Relaxed structures from a DFT study of Al on Nb's site at the 1/2⟨111⟩ screw dislocation in Nb (Im-3m)

They can include metastable forms and reference structures, such as a clean host or a free molecule. Learned potentials proposed many of the starting structures, and made any amorphous part.

The defect in the dipole's cell (AlNb404), relaxed in PBEsol with the first 222 atoms held:
405
Lattice="20.0833 -20.8592 1.4861 20.0833 20.8592 -1.4861 0 0 8.5031" pbc="T T T"
Nb 34.175 3.365 -0.151
Nb 6.013 5.881 -0.106
Nb 15.473 -1.025 0.122
Nb 30.237 1.029 0.224
Nb 10.142 3.651 0.221
Nb 30.234 5.734 0.209
Nb 27.484 -3.616 0.392
Nb 11.457 -8.085 0.644
Nb 11.462 -3.385 0.558
Nb 32.935 1.031 0.701
Nb 8.775 1.329 0.714
Nb 36.821 3.387 0.676
Nb 4.669 3.598 0.686
Nb 26.17 -1.316 1.019
Nb 18.139 -1.093 1.017
Nb 32.847 5.721 0.962
Nb 8.76 5.883 1.038
Nb 22.065 -3.538 1.114
Nb 18.024 -5.757 1.225
Nb 31.607 -1.334 1.165
Nb 7.447 -1.036 1.178
Nb 18.022 -15.104 1.255
Nb 22.016 -12.722 1.275
Nb 18.009 -10.43 1.293
Nb 22.019 -8.134 1.258
Nb 26.105 -5.878 1.344
Nb 14.088 -3.372 1.294
Nb 28.92 3.38 1.321
Nb 26.103 -10.428 1.428
Nb 14.072 -8.076 1.438
Nb 14.071 -12.788 1.451
Nb 35.56 1.017 1.526
Nb 3.401 1.272 1.47
Nb 10.148 -5.739 1.67
Nb 30.24 -3.655 1.658
Nb 10.145 -1.034 1.655
Nb 7.389 3.617 1.793
Nb 20.811 -1.182 1.946
Nb 31.551 3.379 1.945
Nb 20.809 -19.681 2.008
Nb 31.542 8.079 2.007
Nb 20.682 -5.812 2.14
Nb 24.762 -3.595 2.12
Nb 16.736 -3.391 2.119
Nb 28.871 -1.329 2.136
Nb 12.847 -1.041 2.131
Nb 20.678 -15.047 2.173
Nb 20.67 -10.429 2.211
Nb 16.691 -12.777 2.273
Nb 24.733 -12.705 2.3
Nb 24.736 -8.151 2.282
Nb 16.692 -8.084 2.259
Nb 12.761 -5.727 2.421
Nb 38.224 1.089 2.424
Nb 6.077 1.315 2.434
Nb 12.764 -10.432 2.472
Nb 28.852 -5.884 2.488
Nb 27.535 1.036 2.581
Nb 11.511 1.324 2.578
Nb 34.175 3.365 2.683
Nb 6.013 5.881 2.729
Nb 8.831 -3.384 2.768
Nb 23.49 -1.273 2.89
Nb 19.394 -3.457 3.008
Nb 15.473 -1.025 2.956
Nb 30.234 5.734 3.043
Nb 19.392 -17.403 3.054
Nb 19.336 -8.107 3.14
Nb 23.378 -5.862 3.127
Nb 30.237 1.029 3.058
Nb 10.142 3.651 3.055
Nb 15.39 -15.137 3.239
Nb 23.371 -14.994 3.162
Nb 19.334 -12.752 3.156
Nb 23.37 -10.428 3.205
Nb 15.388 -5.726 3.211
Nb 27.484 -3.616 3.227
Nb 15.38 -10.431 3.275
Nb 27.473 -12.699 3.39
Nb 27.478 -8.159 3.373
Nb 11.462 -3.385 3.392
Nb 11.457 -8.085 3.478
Nb 32.935 1.031 3.535
Nb 8.775 1.329 3.548
Nb 36.821 3.387 3.51
Nb 4.669 3.598 3.52
Nb 32.847 5.721 3.796
Nb 22.065 -3.538 3.949
Nb 26.17 -1.316 3.853
Nb 18.139 -1.093 3.851
Nb 8.76 5.883 3.872
Nb 22.059 -17.322 4
Nb 31.607 -1.334 3.999
Nb 7.447 -1.036 4.012
Nb 18.022 -15.104 4.089
Nb 22.016 -12.722 4.109
Nb 18.009 -10.43 4.128
Nb 22.019 -8.134 4.092
Nb 18.024 -5.757 4.059
Nb 14.088 -3.372 4.128
Nb 26.105 -5.878 4.179
Nb 28.92 3.38 4.155
Nb 14.071 -12.788 4.286
Nb 26.103 -10.428 4.262
Nb 14.072 -8.076 4.272
Nb 3.401 1.272 4.305
Nb 35.56 1.017 4.36
Nb 10.148 -5.739 4.504
Nb 30.24 -3.655 4.492
Nb 10.145 -1.034 4.489
Nb 7.389 3.617 4.627
Nb 20.809 -19.681 4.843
Nb 20.811 -1.182 4.78
Nb 31.551 3.379 4.78
Nb 31.542 8.079 4.841
Nb 20.678 -15.047 5.007
Nb 20.67 -10.429 5.046
Nb 20.682 -5.812 4.975
Nb 24.762 -3.596 4.954
Nb 16.736 -3.391 4.953
Nb 28.871 -1.329 4.97
Nb 12.847 -1.041 4.966
Nb 16.691 -12.777 5.107
Nb 24.733 -12.705 5.135
Nb 24.736 -8.151 5.116
Nb 16.692 -8.084 5.093
Nb 12.764 -10.432 5.306
Nb 28.852 -5.884 5.322
Nb 12.761 -5.727 5.255
Nb 38.224 1.089 5.258
Nb 6.077 1.315 5.268
Nb 27.535 1.036 5.416
Nb 11.511 1.324 5.412
Nb 34.175 3.365 5.518
Nb 8.831 -3.384 5.602
Nb 6.013 5.881 5.563
Nb 23.49 -1.273 5.725
Nb 19.394 -3.457 5.843
Nb 15.473 -1.025 5.79
Nb 19.392 -17.404 5.888
Nb 30.237 1.029 5.892
Nb 10.142 3.651 5.89
Nb 30.234 5.734 5.878
Nb 23.371 -14.994 5.996
Nb 19.334 -12.752 5.99
Nb 23.37 -10.427 6.039
Nb 19.336 -8.107 5.975
Nb 23.378 -5.862 5.961
Nb 15.388 -5.726 6.045
Nb 15.39 -15.137 6.073
Nb 15.38 -10.431 6.11
Nb 27.484 -3.616 6.061
Nb 27.473 -12.699 6.225
Nb 27.478 -8.159 6.207
Nb 11.462 -3.385 6.226
Nb 11.457 -8.085 6.313
Nb 36.821 3.387 6.344
Nb 32.935 1.031 6.37
Nb 8.775 1.329 6.382
Nb 4.669 3.598 6.355
Nb 32.847 5.721 6.63
Nb 26.17 -1.316 6.688
Nb 18.139 -1.093 6.686
Nb 8.76 5.883 6.706
Nb 22.059 -17.322 6.834
Nb 22.065 -3.538 6.783
Nb 31.607 -1.334 6.833
Nb 7.447 -1.036 6.847
Nb 18.022 -15.104 6.923
Nb 22.016 -12.722 6.943
Nb 22.019 -8.134 6.926
Nb 18.024 -5.757 6.894
Nb 18.009 -10.43 6.962
Nb 26.105 -5.878 7.013
Nb 14.088 -3.372 6.962
Nb 28.92 3.38 6.99
Nb 14.071 -12.788 7.12
Nb 26.103 -10.428 7.097
Nb 14.072 -8.075 7.106
Nb 3.401 1.272 7.139
Nb 35.56 1.017 7.195
Nb 10.148 -5.739 7.339
Nb 30.24 -3.655 7.327
Nb 10.145 -1.034 7.324
Nb 7.389 3.617 7.461
Nb 20.811 -1.182 7.614
Nb 31.551 3.379 7.614
Nb 20.809 -19.681 7.677
Nb 31.542 8.079 7.675
Nb 20.678 -15.047 7.841
Nb 20.682 -5.812 7.809
Nb 24.762 -3.595 7.789
Nb 16.736 -3.391 7.787
Nb 28.871 -1.329 7.804
Nb 12.847 -1.041 7.8
Nb 16.691 -12.777 7.942
Nb 20.67 -10.429 7.88
Nb 16.692 -8.084 7.927
Nb 24.733 -12.705 7.969
Nb 24.736 -8.151 7.951
Nb 12.764 -10.432 8.14
Nb 12.761 -5.727 8.089
Nb 38.224 1.089 8.092
Nb 6.077 1.315 8.103
Nb 28.852 -5.884 8.157
Nb 11.511 1.324 8.247
Nb 27.535 1.036 8.25
Nb 8.831 -3.384 8.437
Nb 23.49 -1.273 8.559
Nb 19.392 -17.403 8.723
Nb 19.394 -3.457 8.677
Nb 23.371 -14.994 8.831
Nb 19.334 -12.752 8.824
Nb 19.336 -8.107 8.809
Nb 23.378 -5.862 8.795
Nb 15.39 -15.137 8.907
Nb 15.38 -10.431 8.944
Nb 23.37 -10.427 8.874
Nb 15.388 -5.726 8.88
Nb 27.478 -8.159 9.042
Nb 27.473 -12.699 9.059
Nb 22.059 -17.322 9.669
Nb 20.985 17.396 -1.18
Nb 11.529 10.426 -0.659
Nb 27.611 10.428 -0.588
Nb 23.67 8.088 -0.373
Nb 15.663 8.157 -0.396
Nb 15.666 12.691 -0.412
Nb 23.671 12.763 -0.388
Nb 19.698 5.826 -0.255
Nb 19.713 10.422 -0.333
Nb 19.702 15.024 -0.286
Nb 15.623 3.597 -0.236
Nb 19.571 1.18 -0.069
Nb 19.574 19.675 -0.132
Nb 10.149 8.156 0.205
Nb 36.982 -1.278 0.411
Nb 4.823 -1.022 0.352
Nb 26.303 8.072 0.443
Nb 14.266 10.424 0.436
Nb 26.303 12.782 0.43
Nb 14.279 5.877 0.537
Nb 26.293 3.369 0.584
Nb 22.364 5.734 0.642
Nb 18.385 8.164 0.649
Nb 22.335 10.425 0.607
Nb 18.387 12.685 0.632
Nb 22.365 15.116 0.612
Nb 18.323 17.315 0.715
Nb 31.623 -5.889 0.841
Nb 18.317 3.537 0.766
Nb 7.533 -5.726 0.918
Nb 22.242 1.088 0.861
Nb 14.213 1.312 0.86
Nb 35.717 -3.608 1.199
Nb 3.56 -3.394 1.2
Nb 28.923 8.079 1.236
Nb 12.907 8.155 1.338
Nb 12.911 12.694 1.321
Nb 24.981 10.426 1.447
Nb 12.898 3.612 1.488
Nb 24.991 5.724 1.501
Nb 16.998 10.425 1.503
Nb 21.054 12.758 1.55
Nb 24.989 15.129 1.473
Nb 17.012 5.876 1.594
Nb 21.053 8.091 1.566
Nb 17.018 14.974 1.561
Nb 10.147 -10.432 1.684
Nb 30.236 -8.16 1.673
Nb 20.986 3.454 1.703
Nb 20.988 17.397 1.657
Nb 24.908 1.021 1.756
Nb 16.891 1.269 1.824
Nb 34.371 -5.888 1.989
Nb 6.206 -3.373 2.029
Nb 11.531 5.881 2.225
Nb 11.53 10.425 2.179
Nb 27.617 10.428 2.238
Nb 34.306 -1.322 2.279
Nb 2.159 -1.094 2.289
Nb 27.62 5.723 2.293
Nb 15.649 8.149 2.431
Nb 15.651 12.699 2.413
Nb 23.682 12.77 2.438
Nb 28.857 -10.43 2.532
Nb 23.682 8.081 2.452
Al 19.691 10.425 2.487
Nb 19.7 15.04 2.541
Nb 23.644 3.388 2.596
Nb 15.619 3.59 2.591
Nb 19.697 5.81 2.574
Nb 8.839 -8.083 2.708
Nb 19.573 19.676 2.705
Nb 19.57 1.179 2.767
Nb 32.993 -3.622 2.922
Nb 10.148 8.156 3.039
Nb 36.981 -1.276 3.244
Nb 4.822 -1.023 3.185
Nb 26.307 8.072 3.276
Nb 14.299 10.424 3.278
Nb 26.308 12.783 3.263
Nb 26.293 3.369 3.419
Nb 14.278 5.874 3.371
Nb 22.385 10.425 3.425
Nb 18.355 12.742 3.446
Nb 22.347 5.768 3.479
Nb 18.357 8.108 3.462
Nb 22.348 15.082 3.451
Nb 18.322 17.317 3.549
Nb 18.315 3.534 3.6
Nb 31.623 -5.888 3.676
Nb 22.242 1.089 3.695
Nb 14.212 1.311 3.697
Nb 7.534 -5.727 3.752
Nb 35.712 -3.601 4.026
Nb 3.561 -3.394 4.039
Nb 28.925 8.08 4.07
Nb 12.908 8.156 4.172
Nb 12.911 12.694 4.155
Nb 12.897 3.611 4.323
Nb 24.989 5.726 4.335
Nb 17.053 10.425 4.316
Nb 25.02 10.427 4.282
Nb 24.988 15.127 4.306
Nb 16.991 5.841 4.437
Nb 21.026 8.132 4.38
Nb 21.026 12.717 4.364
Nb 16.997 15.008 4.402
Nb 10.149 -10.432 4.519
Nb 30.236 -8.161 4.507
Nb 20.985 3.456 4.537
Nb 20.988 17.396 4.491
Nb 24.907 1.023 4.591
Nb 16.892 1.269 4.659
Nb 34.369 -5.886 4.822
Nb 6.207 -3.372 4.863
Nb 11.533 10.426 5.01
Nb 34.305 -1.32 5.116
Nb 2.158 -1.095 5.123
Nb 27.619 5.725 5.128
Nb 11.532 5.88 5.061
Nb 27.613 10.428 5.079
Nb 15.664 12.692 5.24
Nb 23.674 8.092 5.28
Nb 15.663 8.155 5.256
Nb 19.708 10.426 5.318
Nb 23.674 12.76 5.266
Nb 28.857 -10.43 5.367
Nb 23.642 3.391 5.425
Nb 15.62 3.593 5.43
Nb 19.695 5.824 5.399
Nb 19.699 15.025 5.367
Nb 8.841 -8.084 5.542
Nb 19.573 19.675 5.54
Nb 19.57 1.178 5.603
Nb 32.993 -3.621 5.757
Nb 10.15 8.157 5.872
Nb 4.822 -1.025 6.021
Nb 36.982 -1.277 6.079
Nb 26.304 8.07 6.115
Nb 14.283 10.424 6.117
Nb 26.305 12.786 6.101
Nb 14.277 5.879 6.208
Nb 26.292 3.369 6.252
Nb 22.356 5.752 6.321
Nb 18.371 8.142 6.302
Nb 22.356 10.425 6.263
Nb 18.373 12.707 6.286
Nb 22.358 15.099 6.292
Nb 18.318 3.539 6.437
Nb 18.325 17.312 6.387
Nb 31.623 -5.888 6.512
Nb 22.242 1.089 6.528
Nb 14.212 1.31 6.531
Nb 7.533 -5.728 6.587
Nb 35.714 -3.604 6.865
Nb 3.56 -3.397 6.869
Nb 28.924 8.081 6.906
Nb 12.911 8.156 7.004
Nb 12.915 12.694 6.987
Nb 25.002 10.427 7.106
Nb 24.987 15.125 7.138
Nb 12.899 3.612 7.158
Nb 24.989 5.729 7.166
Nb 21.038 8.113 7.225
Nb 17.028 10.424 7.162
Nb 21.04 12.735 7.21
Nb 17.01 14.988 7.225
Nb 30.237 -8.161 7.34
Nb 17.003 5.86 7.258
Nb 10.151 -10.432 7.353
Nb 24.909 1.02 7.425
Nb 20.983 3.455 7.369
Nb 16.892 1.271 7.493
Nb 34.369 -5.89 7.659
Nb 6.206 -3.373 7.697
Nb 11.531 5.881 7.893
Nb 34.305 -1.32 7.95
Nb 2.158 -1.095 7.956
Nb 27.618 5.723 7.961
Nb 28.855 -10.431 8.201
Nb 23.644 3.389 8.259
Nb 8.839 -8.084 8.378
Nb 32.995 -3.623 8.592

The defect in the perfect supercell (AlNb215), relaxed in PBEsol with the first 36 atoms held:
216
Lattice="21.3781 0 -0.9448 12.0252 20.8283 0 0 0 8.5031" pbc="T T T"
Nb 8.017 9.257 0
Nb 12.025 11.571 0
Nb 24.05 13.886 0
Nb 20.042 16.2 0
Nb 10.689 9.257 0.945
Nb 6.681 11.571 0.945
Nb 18.706 13.886 0.945
Nb 22.714 16.2 0.945
Nb 9.353 6.943 1.89
Nb 9.353 11.571 1.89
Nb 21.378 13.886 1.89
Nb 21.378 18.514 1.89
Nb 8.017 9.257 2.834
Nb 12.025 11.571 2.834
Nb 24.05 13.886 2.834
Nb 20.042 16.2 2.834
Nb 10.689 9.257 3.779
Nb 6.681 11.571 3.779
Nb 18.706 13.886 3.779
Nb 22.714 16.2 3.779
Nb 9.353 6.943 4.724
Nb 9.353 11.571 4.724
Nb 21.378 13.886 4.724
Nb 21.378 18.514 4.724
Nb 8.017 9.257 5.669
Nb 12.025 11.571 5.669
Nb 24.05 13.886 5.669
Nb 20.042 16.2 5.669
Nb 10.689 9.257 6.614
Nb 6.681 11.571 6.614
Nb 18.706 13.886 6.614
Nb 22.714 16.2 6.614
Nb 9.353 6.943 7.558
Nb 9.353 11.571 7.558
Nb 21.378 13.886 7.558
Nb 21.378 18.514 7.558
Nb 8.015 0.001 0
Nb 16.036 0.002 0
Nb 3.986 2.316 0.007
Nb 12.027 2.314 0.005
Al 20.042 2.314 0
Nb 8.014 4.628 0.001
Nb 16.036 4.626 -0.002
Nb 12.026 6.941 0.001
Nb 20.043 6.938 0
Nb 16.036 9.257 -0.003
Nb 24.049 9.258 0.001
Nb 20.042 11.57 0
Nb 8.018 13.885 0.002
Nb 16.033 13.885 -0.002
Nb 12.025 16.201 -0.002
Nb 28.06 16.199 -0.001
Nb 16.03 18.517 -0.001
Nb 24.052 18.515 0.001
Nb 32.067 18.519 0
Nb 2.67 0.002 0.947
Nb 10.691 0.001 0.944
Nb 6.679 2.315 0.94
Nb 14.719 2.313 0.938
Nb 2.669 4.627 0.945
Nb 10.691 4.628 0.945
Nb 18.699 4.644 0.948
Nb 6.679 6.942 0.944
Nb 14.7 6.941 0.946
Nb 22.703 6.926 0.937
Nb 18.706 9.256 0.947
Nb 14.698 11.572 0.947
Nb 22.713 11.572 0.943
Nb 10.689 13.887 0.945
Nb 26.723 13.886 0.946
Nb 14.695 16.2 0.948
Nb 18.705 18.516 0.944
Nb 26.724 18.514 0.947
Nb 30.72 20.814 0.956
Nb 5.343 0.001 1.891
Nb 13.367 -0.001 1.889
Nb 21.36 0.033 1.866
Nb 1.353 2.313 1.896
Nb 9.356 2.315 1.89
Nb 17.411 2.314 1.864
Nb 5.342 4.628 1.889
Nb 13.367 4.627 1.888
Nb 21.36 4.596 1.863
Nb 17.362 6.957 1.902
Nb 5.344 9.256 1.888
Nb 13.363 9.257 1.889
Nb 21.376 9.255 1.887
Nb 17.37 11.572 1.89
Nb 25.386 11.571 1.887
Nb 13.359 13.886 1.888
Nb 9.354 16.201 1.892
Nb 17.369 16.201 1.89
Nb 25.386 16.2 1.89
Nb 13.35 18.533 1.882
Nb 29.387 18.496 1.903
Nb 8.019 -0.001 2.834
Nb 16.051 0.006 2.827
Nb 4.026 2.315 2.845
Nb 12.032 2.313 2.831
Nb 20.044 2.316 2.829
Nb 8.017 4.629 2.835
Nb 16.052 4.617 2.826
Nb 24.035 4.619 2.826
Nb 4.005 6.94 2.831
Nb 12.029 6.943 2.837
Nb 20.041 6.926 2.826
Nb 16.035 9.255 2.835
Nb 24.046 9.253 2.829
Nb 20.041 11.57 2.835
Nb 8.017 13.885 2.836
Nb 16.032 13.889 2.835
Nb 12.023 16.204 2.832
Nb 28.06 16.201 2.838
Nb 16.03 18.518 2.832
Nb 24.053 18.514 2.836
Nb 32.066 18.531 2.826
Nb 2.658 0.01 3.772
Nb 10.691 0 3.778
Nb 18.714 0.011 3.795
Nb 6.681 2.315 3.78
Nb 14.697 2.312 3.781
Nb 22.701 2.315 3.793
Nb 10.69 4.628 3.778
Nb 18.713 4.617 3.794
Nb 6.679 6.942 3.78
Nb 14.7 6.937 3.784
Nb 22.715 6.945 3.776
Nb 18.709 9.254 3.782
Nb 14.697 11.574 3.781
Nb 22.714 11.571 3.776
Nb 10.688 13.887 3.779
Nb 26.722 13.883 3.78
Nb 14.695 16.206 3.776
Nb 18.704 18.516 3.781
Nb 26.724 18.518 3.787
Nb 5.339 0 4.729
Nb 13.368 -0.001 4.721
Nb 21.371 0.012 4.709
Nb 9.353 2.314 4.724
Nb 17.383 2.313 4.71
Nb 5.337 4.63 4.727
Nb 13.368 4.628 4.719
Nb 21.37 4.618 4.708
Nb 17.37 6.944 4.723
Nb 5.344 9.257 4.721
Nb 13.362 9.256 4.725
Nb 21.373 9.255 4.718
Nb 17.371 11.57 4.727
Nb 25.387 11.574 4.723
Nb 13.361 13.887 4.721
Nb 9.358 16.202 4.729
Nb 17.369 16.201 4.723
Nb 25.387 16.2 4.727
Nb 13.361 18.513 4.725
Nb 29.395 18.512 4.727
Nb 8.016 0.001 5.67
Nb 16.049 0.01 5.678
Nb 4.009 2.317 5.667
Nb 12.025 2.314 5.668
Nb 20.041 2.313 5.674
Nb 8.015 4.629 5.67
Nb 16.049 4.619 5.676
Nb 24.032 4.622 5.677
Nb 4.007 6.939 5.661
Nb 12.027 6.941 5.667
Nb 20.043 6.926 5.678
Nb 16.036 9.251 5.673
Nb 24.049 9.256 5.665
Nb 20.043 11.57 5.669
Nb 8.017 13.886 5.672
Nb 16.034 13.883 5.667
Nb 12.022 16.203 5.666
Nb 28.063 16.204 5.674
Nb 16.031 18.52 5.664
Nb 24.052 18.515 5.668
Nb 32.068 18.532 5.677
Nb 2.654 0.011 6.622
Nb 10.688 0 6.613
Nb 18.724 0.033 6.64
Nb 6.674 2.315 6.617
Nb 14.68 2.314 6.603
Nb 22.673 2.314 6.64
Nb 10.688 4.63 6.614
Nb 18.725 4.596 6.637
Nb 6.678 6.943 6.612
Nb 14.701 6.939 6.616
Nb 22.722 6.962 6.6
Nb 18.709 9.253 6.616
Nb 14.699 11.568 6.613
Nb 22.714 11.572 6.612
Nb 10.69 13.887 6.613
Nb 26.724 13.886 6.616
Nb 14.696 16.202 6.613
Nb 18.703 18.514 6.611
Nb 26.726 18.517 6.617
Nb 21.389 4.643 7.547
Nb 13.369 18.5 7.546
Nb 5.339 0.002 7.56
Nb 13.364 0.001 7.558
Nb 9.35 2.314 7.558
Nb 17.353 2.315 7.552
Nb 5.339 4.629 7.559
Nb 13.363 4.628 7.557
Nb 17.381 6.924 7.567
Nb 5.345 9.257 7.558
Nb 13.363 9.256 7.558
Nb 21.377 9.256 7.556
Nb 17.372 11.571 7.56
Nb 25.386 11.571 7.557
Nb 13.361 13.885 7.558
Nb 9.355 16.202 7.561
Nb 17.368 16.201 7.559
Nb 25.387 16.201 7.56
Nb 29.406 18.532 7.566
Nb 4.007 6.943 8.5
Nb 12.033 20.813 8.5
